At the HSE06 hybrid DFT level, Y2RuSi [P4/mmm] shows a cell volume per atom of 20.5 Å³ per atom.

At the r2SCAN meta-GGA level, LiYSn2 [I4/mmm] shows a cell volume per atom of 24.0 Å³ per atom.

At the r2SCAN meta-GGA level, Mg4Al [Immm] shows a ΘD (elastic) of 451.9 K.

At the HSE06 hybrid DFT level, Au3NbSe2Te2 [Cmm2] shows a CBM effective mass of 0.40 mₑ.